1. PbSb2Nb2O9 in I4/mmm: MACE-MPA-0+D3(BJ) (machine-learned potential) average volume per atom 13.4 Å³/atom
2. YScNb2O8 in P2, -1.5% biaxial strain in the (001) plane: MACE-MPA-0 (machine-learned potential) average volume per atom 12.4 Å³/atom
3. MnCoPdNi in Pmm2, under biaxial strain of +0.75% in the (100) plane: PBEsol near-Fermi-level density of states (DOS, window half-width ≈ 0.2 eV) 0.825 states/eV per atom, average electron speed at the Fermi level 2.783 10⁵ m/s, spin polarization near EF -39.29 %, maximum spin magnetic moment on a single atom 3.253 Bohr magnetons, strain energy per atom 1.608 meV per atom, average in-plane normal stress (+ tensile, − compressive) 2.844 GPa
4. WSnC2 in P3m1: PBEsol ρ 9.540 g cm⁻³, mean nearest-neighbor separation 2.072 Å, a 3.425 Å, lattice parameter c 16.79 Å, mean Sn-site bond distance (CN = 4) 2.161 Å
5. Mn2CoNi in P4/mmm, shear strain of +1.2% between the [100] and [001] directions: PBEsol magnetic moment per atom 2.16 μB per atom
6. stannite Cu2CdSiTe4: MACE-MPA-0 (machine-learned potential) average volume per atom 29.1 Å³/atom
7. rock-salt PbTe in Fm-3m: PBEsol Tm 1141 K; vs experimental value: melting point 925 °C (congruent melting point)
8. ZnGa2S4 in R-3m: PBE+D3(BJ) ρ 3.934 g cm⁻³, mean nearest-neighbor separation 2.281 Å, a 3.669 Å, lattice parameter c 36.19 Å, closest interatomic contact involving gallium 2.197 Å; vs experimental value: ZnGa2S4 (defect chalcopyrite (uncertain)): density 3.8 g/cm³